compound & symmetry & system & method & remark & result \\
\hline
tetragonal CaPt2AlGe & P4/nmm, No. 129 & Pb on the Al site, 25% Pb & PBEsol & - & DOS within ~0.4 eV of EF 0.528 states/eV per atom \\
rhombohedral BaPdZn2 & R3m, No. 160 & Ga on the Zn site (site 2 of 2), 1 in 16 & PBEsol & - & DOS within ~0.4 eV of EF 0.544 states/eV per atom \\
FeCoAl2 & P4/mmm & Sn substituting for Al, 1 in 16 & PBEsol & - & DOS within ~0.4 eV of EF 0.787 states/eV per atom; near-EF spin polarization -30.19 %; net spin magnetization integrated over the cell 2.99 μ_B; highest spin moment of any atom 0.508 μ_B \\
Ti5Fe4Ga & P4/mmm & - & WC & - & DOS within ~0.4 eV of EF 0.702 states/eV per atom \\
monoclinic LaCrOSe2 & C2/m, No. 12 & - & MS-PBEl & - & DOS within ~0.4 eV of EF 0.061 states/eV per atom; near-EF spin polarization 66.19 %; highest spin moment of any atom 2.993 μ_B \\
orthorhombic Y3GeC & Cmcm, No. 63 & (100) slab, 3.7 Å film & mBEEF & - & DOS within ~0.4 eV of EF 0.770 states/eV per atom \\
tetragonal SrRhGeSi2 & I4mm, No. 107 & neutral Sr vacancy, 25-atom cell & r2SCAN+rVV10 & - & DOS within ~0.4 eV of EF 0.409 states/eV per atom \\
Zr6RhAl2 & P-62m & neutral Al vacancy, 27-atom cell & HSE06 & - & DOS within ~0.4 eV of EF 0.810 states/eV per atom \\
orthorhombic MgLa2Zn4Si3 & C222, No. 21 & Al on the Zn site (site 1 of 3), 1 in 12 & r2SCAN & - & DOS within ~0.4 eV of EF 0.344 states/eV per atom \\
monoclinic AlBiS2 & C2/m, No. 12 & - & LDA & doubtful & DOS within ~0.4 eV of EF 0.129 states/eV per atom \\
monoclinic Hf5TiN6 & P2/m, No. 10 & neutral Hf vacancy (site 2 of 3), 24-atom cell & HSE06 & - & DOS within ~0.4 eV of EF 0.236 states/eV per atom \\
orthorhombic Hf4Ir3Cu & Pmm2, No. 25 & neutral Ir vacancy (site 1 of 3), 32-atom cell & PBEsol & - & DOS within ~0.4 eV of EF 0.659 states/eV per atom \\